First-principles data

BiCrS2 (#13) by DFT-r2SCAN => density of states at the Fermi level 0.12 per eV per atom
BaCa2LaNi (P4/mmm) by DFT-r2SCAN => density of states at the Fermi level 0.73 per eV per atom
NiPt5Bi (#123) by DFT-r2SCAN => density of states at the Fermi level 0.63 per eV per atom
BaMgP (#129) by r2SCAN+rVV10 => density of states at the Fermi level 0.31 per eV per atom
BaSrZn2 (#26) by DFT-r2SCAN => density of states at the Fermi level 0.40 per eV per atom
TiNbO4 (I-4m2) by r2SCAN+U => density of states at the Fermi level 0.22 per eV per atom
Ba4Te3 (#166) by r2SCAN+rVV10 => density of states at the Fermi level 0.26 per eV per atom
Fe3Ga2 (#12) by DFT-r2SCAN => density of states at the Fermi level 0.47 per eV per atom
RbUS2 (#166) by r2SCAN+rVV10 => density of states at the Fermi level 0.15 per eV per atom
FeB-type LaSi by DFT-r2SCAN => density of states at the Fermi level 0.70 per eV per atom
Na2Ti2Sb2O (#139) by DFT-r2SCAN => density of states at the Fermi level 0.049 per eV per atom
Ba6Au2Ga (#69) by r2SCAN+rVV10 => density of states at the Fermi level 0.73 per eV per atom
BaSr3Mg2 (#123) by DFT-r2SCAN => density of states at the Fermi level 0.61 per eV per atom
BaCaAg (#107) by DFT-r2SCAN => density of states at the Fermi level 0.71 per eV per atom
La4RhAu (#124) by DFT-r2SCAN => density of states at the Fermi level 0.91 per eV per atom
SrCa2YRh (P4/mmm) by DFT-r2SCAN => density of states at the Fermi level 0.53 per eV per atom